Computed values

Q: What does r2SCAN+rVV10 give for the reaction Si-O + HCl → Si-Cl + H-O of one molecule with one Si-O bond in p-OSG (SiCOH) with 2 CH3 per 3 Si (cell composition Si₂₇C₁₈O₄₅H₅₄) (at one 1.63 Å bond picked for a low product, with the attacked Si bonded to 3 O and 1 C, and the leaving O to 2 Si at an angle of 151° to the bond, with the molecule beside it, before it reacts) (remark: the glass is a bond-switching model)?
A: The distance of the departing oxygen atom from the attacked silicon atom is 1.65 Å, the Si···Cl separation of the attacked centre and the guest molecule's Cl is 4.03 Å, the Cl(molecule)–H(transferred) distance is 1.31 Å and the internuclear distance r from the migrating H to the leaving-group O is 1.84 Å.